Computed values

Within LDA, GaAlN₂ (space group P3m1) (ordered, space group P3m1, 12% unlike pairs) (remark: doubtful: it includes the strain energy of another functional's geometry) is found to have a formation energy from the elements of -1.29 eV/atom.
InGaSe₂ (space group R3m) was studied in PBE+D3(BJ), where its ρ_calc equals 5.303 g/cc, its avg. NN distance r_NN equals 2.572 Å, its cell length a equals 3.897 Å, its unit-cell parameter c equals 24.46 Å and its average Se-site bond length (3 nearest neighbors) equals 2.574 Å.